Calculated properties

Calculations on ZrTiHfS₃Se₃ in R3, #146 with LDA (VWN) (remark: doubtful: it includes the strain energy of another functional's geometry) yield an excess enthalpy over a mechanical mixture of R3 Hf₂ZrS₃Se₃ and R3 Ti₂ZrS₃Se₃ of 7.759 meV per atom.